First-principles data

1. hexagonal ZrB2 (zirconium boride) [P6/mmm, hexagonal], Ta impurity, rich limits from the elemental reference phases or the onset of spontaneous vacancy formation, neglecting secondary compound phases: optB86b-vdW on r²SCAN geometries (remark: the same calculation in r2SCAN missed its lab check; may not be converged with the cell's size; this route is in doubt) equilibrium activation energy for diffusion by the Zr vacancy mechanism, relative to its most stable site (Zr-rich limit) 11.90 eV, Q (V_Zr mechanism, equilibrium, B-rich, from the most stable site) 8.74 eV
2. α-cristobalite SiO2(101) surface with 4.9 single silanol groups per nm², O atom (in C8H21HfO4; bonded to C and Hf; one of 3 alike) of reacted Hf(OEt)4 (turned into C8H21HfO4 (with H from the slab, on O)), 0.61 nm⁻² coverage: PBEsol ΔSCF on r²SCAN+rVV10 geometries (remark: not checked against measurements; other products may be lower) core-level O 1s binding-energy shift (relative to O bonded to C and Hf in gaseous Hf(OEt)4, a mean over 4 such atoms) -0.47 eV
3. interstitial H near the interface of SiO2 on the polar faces of 4H-SiC, 3.1 Å into the amorphous SiO2 from interface 2, the C face, (000-1), of 4H-SiC against SiO2, bonded to 1 O at charge +1, bonded to 1 O at charge -1: r2SCAN (remark: one site in one model; its rebonding leaves an atom further out short of a bond; the H stays a proton, with its electrons on the stack's own atoms; the same calculation in HSE06 missed its lab check) 0/-1 CTL referenced to the 4H-SiC VBM 1.57 eV
4. diamond-cubic Ge [Fd-3m], Mg on Ge's site, at the measured lattice, charge -1, spin 1/2, about Cs symmetry, nucleus: Ge with 4 Ge at 2.44 to 2.46 Å, 6.32 Å from the atom with the most spin, mean of 2 alike: DD-PBE0 on HSE06 geometries (remark: not fully relaxed; probably depends on the cell's size; sensitive to the k-mesh; the isotropic part lacks core polarization) isotropic ⁷³Ge hyperfine constant -0.69 MHz, anisotropic ⁷³Ge hyperfine coupling constant b (A∥ = a + 2b) -1.34 MHz
5. sulfur-modified NiSi(010) (initially bare, 10.6 adsorbed S/nm², Pnma indexing with b as the smallest lattice constant), reaction H2S(g) → S(surface) + H2(g), in-plane supercell area: 1.13 nm2: r²SCAN+rVV10 (remark: not checked against measurements; a rebuilt layer, which a real surface needn't reach; the starting surface has a lower form) average reaction energy from zero to this coverage -1.22 eV
6. first transition state in the aqueous oxidation of the Si-H bond of SiF3-H by H2SO5, 3 further explicit waters, etchant at 1 mol/L, its parts already together, multistep oxidation; at this point: Si-O forms and H transfer: ωB97M-V/SMD//B3LYP-D4 Wiberg bond index of the Si–H bond to the leaving group 0.84, IAO atomic charge at the Si centre 1.79 e, IAO atomic charge on the departing H atom -0.22 e, WBI(Si–O, forming) 0.35
7. rhombohedral AlLaO3, copper interstitial defect (Cu_i): r²SCAN with HSE06 band edges (remark: a lower state may be missing; less sure for a partly filled d or f shell; r2SCAN misplaces the host's 4f levels; the host's gap may be too narrow) (3+/2+) CTL above the VBM 0.94 eV, (3+/2+) CTL below the CBM 4.38 eV, (2+/+) CTL above the VBM 2.34 eV, (2+/+) CTL below the CBM 2.98 eV
8. Si(100)-(2×1), with one H on each dimer atom, reaction Si-H* + SiH(NMe2)3 → Si-NMe2* + SiH2(NMe2)2 (ligand's swap with surface hydrogen), 1.18 nm² cell: HSE06-D3(BJ)//r²SCAN+rVV10 with a ωB97M-V cluster correction (remark: not checked against measurements) energy change on reactant adsorption (adsorbed minus separated) -0.65 eV, overall reaction energy ΔE (isolated reactants → isolated products) 0.12 eV, E(adsorbed products before desorption) − E(separated reactants) -0.30 eV, E_des of the gas-phase product 0.43 eV
9. Si at the Σ11 (332)[1-10] symmetric tilt grain boundary in fcc Cu, one solute atom per 1.20 nm²: PBEsol (remark: the same calculation in r2SCAN missed its lab check) lowest segregation energy, referenced to a substitutional site in bulk Cu (negative values favour segregation) -0.21 eV
10. rutile TiO2 [P4_2/mnm, tetragonal], complex formed by a substitutional gallium impurity at the titanium site and a substitutional magnesium impurity at the titanium site (Ga_Ti–Mg_Ti), charge -3, atom: Ga with 6 O at 1.93 to 2.00 Å, part of the defect: r2SCAN ground-state Bader charge of Ga 2.02 e
11. monoclinic ZrO2, carbon interstitial defect (C_i), spin-polarized, total moment 1 μB at charge state +1 and 0 μB at charge state 0: HISS (remark: one charge is never the lowest (negative U); such values missed their lab check) vertical emission energy for recombination of a conduction band electron with the defect in charge state +1 0.33 eV, vertical defect-to-conduction-band transition energy, initial charge 0 3.33 eV
12. 10-cation-layer free-standing (010) slab of C2/m θ-Al2O3, indexed with a = 11.8 Å, b = 2.9 Å, c = 5.6 Å, coverage of 6 H2O per 64 Å² on each surface: LDA on r²SCAN+rVV10 geometries (remark: the same calculation in r2SCAN+rVV10 missed its lab check) surface energy γ (mean of both faces, relative to the crystal and free H2O at 0 K) -0.8 J m-2, mean H2O uptake energy per molecule, relative to the adsorbate-free film (negative if downhill) -1.870 eV
13. aqueous AlCl2(H2O)-AsH2 + HF reaction (Al–As cleavage, AlAs cluster model), direct mechanism with no adduct intermediate, 3 additional explicit waters, etchant concentration 1 mol/L: ωB97M-V/SMD//B3LYP-D4 (remark: this method missed its lab check; the metal has fewer neighbors than in many solids, so may react far more easily than its film; the metal may hold too few waters; ωB97M-V's barriers on metals are below measured ones) gas-phase electronic energy term in the Gibbs free energy barrier ΔG‡ at 25 °C 78.1 kJ/mol, implicit-solvent correction to the activation free energy at 25 °C 0.6 kJ/mol, zero-point energy contribution to the Gibbs free energy of activation at 25 °C -8.1 kJ/mol, thermal enthalpy correction to ΔG‡ (excluding ZPE) at 25 °C 1.8 kJ/mol, contribution of the entropy of activation to ΔG‡ at 25 °C (−TΔS‡) -5.1 kJ/mol
14. Ru [P63/mmc], Cl-O pair (Cl off-centre on a vacant Ru site and interstitial O), 96-site supercell, 2.18 Å apart, sharing no host neighbours, Cl beside 3 Ru, O beside 3 Ru: r2SCAN (remark: not checked against measurements; may include binding to the vacancy beside Cl; the interaction reaches far, so further shells and periodic images may matter) Eb (positive if bound) 1.428 eV
15. splitting of surface-bound CH3CH(CH3)OH into surface-bound CH3C(CH3)OH and H on the iridium (111) surface already carrying 1.9 ethylcyclopentadienyl ligands per square nanometer, periodic surface cell of 1.61 square nanometres: r²SCAN+rVV10//rev-vdW-DF2 (remark: the same calculation in rev-vdW-DF2 missed its lab check on clean surfaces' barriers; it binds differently on the clean surface; the clean surface's cell may differ in width) change in apparent activation energy relative to the clean surface, both measured from the gas phase 0.20 eV
16. Si3N4 with an overlayer of SiO2, N atom (bonded to 3 Si at 1.72 to 1.74 Å; 2.5 Å from the defect's centre; 3.2 Å into the amorphous Si3N4 from the interface) at an N dangling bond (backed by two Si) with Se in place of the N (charge 0; 5.6 Å into the amorphous Si3N4 from the interface) in a stack: PBEsol ΔSCF on HSE06 geometries (remark: atoms' shifts narrowly missed their lab check; one small model of the interface) defect-induced shift in the N 1s binding energy of the same atom -0.46 eV, initial-state contribution to the N 1s core-level shift relative to the same atom without the defect -0.45 eV, final-state (screening) contribution to the N 1s binding energy shift relative to the same atom in the defect-free structure -0.01 eV
17. gaseous GaC9H21S3 in the saturated vapor over solid Ga2(C3H7S)6 (C3H7S has SMILES CC(C)[S-]), ordered model of a disordered molecular crystal, space group P-1, Z = 1 (primitive cell), hypothetical packing from the Al analogue: r²SCAN+rVV10//rev-vdW-DF2 (remark: the same calculation in rev-vdW-DF2 missed its lab check on differences between like compounds; melting and decomposition are ignored) mole fraction at the temperature giving a vapor pressure of 1 Torr 0.71
18. a-InZnO (In:Zn = 1:3), O atom (bonded to 4 Zn; 3.52 Å from the defect) at interstitial H (charge -1; as a hydroxyl; nearest metals Zn at 2.3 Å, Zn at 2.4 Å, Zn at 2.5 Å, Zn at 2.5 Å and Zn at 2.5 Å): r2SCAN (remark: such values missed their lab check; a learned potential made the glass; it may ionize in a larger cell; metals trap two of the electrons, and in HSE06 such forms are almost never as stable as charge +1) ¹⁷O quadrupole coupling constant (C_Q) 1.61 MHz, quadrupolar asymmetry 0.55
19. the reaction Al(acac)(CH3)* → Al(CH3)* + acac* on Al-terminated NiAl(100), acac: acetylacetonate: rev-vdW-DF2 (remark: this method missed its lab check) forward activation barrier from the adsorbed reactant 0.97 eV
20. unpassivated clean InSb(110) surface, reaction H2S(g) → SH* + H* (dissociative adsorption; SH goes to the In atom and H to the Sb atom) at two bonded surface atoms (bare In and bare Sb), 1.80 nm² simulation cell: HSE06-D3(BJ)//r²SCAN+rVV10 (remark: r2SCAN+rVV10 missed its lab check on barriers) ΔE‡ (from the adsorbed state) 1.17 eV, ΔE‡ measured from the infinitely separated reactants 0.38 eV, reverse activation barrier Ea(rev) 0.72 eV
21. cassiterite (SnO2), complex formed by a substitutional gallium impurity at the tin site and a substitutional indium impurity at the tin site (Ga_Sn–In_Sn), charge -1, spin 1/2, about Cs symmetry, nucleus: Sn with 6 O at 2.02 to 2.10 Å, 3.77 Å from the atom with the most spin: DD-PBE0 on HSE06 geometries spin density integrated over the atom's Voronoi cell 0.000 electrons
22. 4H-SiC [P6_3mc, hexagonal], complex formed by a substitutional arsenic impurity at the silicon site and a substitutional scandium impurity at the silicon site (As_Si–Sc_Si), first defect on the hexagonal (h) and second on the cubic (k) Si site, net magnetic moment 1 μB when the charge is +1 and 0 μB when it is 0: DD-r²SCAN (remark: such values missed their lab check) vertical emission energy for recombination of a conduction band electron with the defect in charge state +1 2.66 eV, E_opt (vertical), hole photoionization to the valence band from charge +1 0.84 eV
23. gaseous W(CO)5(PH3), name: pentacarbonyl(phosphine)tungsten: binary-encounter-Bethe (BEB) theory on G0W0 levels//ωB97X-D3(BJ) (remark: not checked against measurements) Maxwellian EII rate coefficient at kT_e = 2 eV 1.4e-15 m³/s, Maxwellian EII rate coefficient at kT_e = 3 eV 7.7e-15 m³/s, Maxwellian EII rate coefficient at kT_e = 5 eV 3.9e-14 m³/s, Maxwellian EII rate coefficient at kT_e = 10 eV 1.8e-13 m³/s
24. a-InGaZnO4 surface at a coverage of 6.9 OH/nm², band of the wag of CH2 bonded to C and O (mixed with the umbrella of CH3 bonded to C; 3 modes per cell) at the reacting site after the step O-H* + Si(OEt)4 → O-Si(OEt)3* + EtOH, slab model with a cell area of 1.2 nm²: rev-vdW-DF2 (remark: not checked against measurements; one small patch, and a learned potential made the glass; the product may have lower forms) IR intensity per cell with the field normal to the surface 3.0 km/mol
25. amorphous In-Ga-Zn oxide (In:Ga:Zn = 2:3:1), Ga atom (bonded to 4 O; 3.43 Å from the defect) at interstitial H (charge +1; as a hydroxyl; nearest metals Ga at 2.4 Å, Ga at 2.7 Å, Ga at 2.7 Å, Ga at 3.4 Å and In at 3.5 Å): LAK on r²SCAN geometries (remark: such values missed their lab check; a learned potential made the glass) ⁷¹Ga NMR quadrupolar coupling parameter C_Q 24.7 MHz
26. initially bare InP(110), after adsorbing 12.2 I per nm², removal of one surface atom as InI3(g), 1.47 nm² cell: RPBE//r²SCAN+rVV10 (remark: not checked against measurements; a lower structure may exist; a rebuilt layer, which a real surface needn't reach; an upper bound) energy required for removal at the least strongly held site found, any ligands being taken from the surface -0.97 eV
27. Ga at the Σ17 (530)[001] symmetric tilt boundary in bcc Mo, most favorable segregation site, 1 solute per 0.87 nm²: r2SCAN closest Ga-Mo separation at the solute atom 2.50 angstrom, Ga solute charge from Bader analysis -0.38 e, Voronoi volume of the Ga solute 16.0 Å³
28. amorphous phase of In-Ga-Zn-O with 1:4:1 cation stoichiometry, Ga atom (bonded to 5 O; 3.43 Å from the defect) at an O vacancy holding one H (charge +1; as H on metal; the missing O was bonded to 1 In and 3 Ga; nearest metals Ga at 1.9 Å, Ga at 2.1 Å, Ga at 2.5 Å, In at 2.5 Å and Ga at 3.2 Å): r2SCAN (remark: such values missed their lab check; a learned potential made the glass; the sign means little, as η is near 1) ⁷¹Ga NMR quadrupolar coupling parameter C_Q 12.0 MHz, quadrupolar asymmetry 0.93
29. amorphous phase of In-Ga-Zn-O with 1:3:2 cation stoichiometry, Zn atom (bonded to 4 O; 3.08 Å from the defect) at interstitial H (charge +1; as a hydroxyl; nearest metals Ga at 2.4 Å, Zn at 2.6 Å, Ga at 2.7 Å, Ga at 2.9 Å and Zn at 3.0 Å): r2SCAN (remark: such values missed their lab check; a learned potential made the glass; the sign means little, as η is near 1) C_Q (e²qQ/h) of ⁶⁷Zn -8.1 MHz, quadrupolar asymmetry 0.98
30. clean m-HfO2(-111), C atom (in C6H4N3; bonded to H and 2 C; one of 4 alike) of reacted benzotriazole (split into C6H4N3 (on Hf) and H (on O)), 0.76 nm⁻² coverage: r²SCAN on r²SCAN+rVV10 geometries (remark: other products may be lower) ground-state Bader charge of C -0.03 e, Q_Bader of C (final state, incl. core-hole charge) -1.21 e, gain in QTAIM electron population of the adsorbate due to the core hole (exaggerates the charge transfer) 0.14, max–min spread in initial-state C 1s chemical shifts among like atoms 0.23 eV
31. Re_5 on single-layer MoTe2, minimum-energy configuration found, non-reacted with the surface: rev-vdW-DF2 (remark: the same calculation in r2SCAN+rVV10 missed its lab check; rests on an intact structure that is metastable against reacting with the surface) formation energy per atom with respect to bulk metal 3.40 eV, Eb/n relative to isolated gas-phase atoms (positive = bound) 4.68 eV, dissociation energy into adsorbed 3-atom and 2-atom clusters 5.41 eV
32. gas-phase abstraction Rh(EtCp)(chd) + CH3 → Rh(cyclo[CH2CHCHCHCHCH])(EtCp) + CH4, chd: 1,3-cyclohexadiene: transition-state theory with Eckart tunneling on PW6B95-D3(BJ)//ωB97X-D3(BJ) (remark: not checked against measurements) decadic logarithm of the reaction rate constant in cm³ per molecule per second at 100 °C in the high-pressure limit -15.7, decadic logarithm of the reaction rate constant in cm³ per molecule per second at 200 °C in the high-pressure limit -15.2, decadic logarithm of the reaction rate constant in cm³ per molecule per second at 300 °C in the high-pressure limit -14.9, decadic logarithm of the reaction rate constant in cm³ per molecule per second at 400 °C in the high-pressure limit -14.6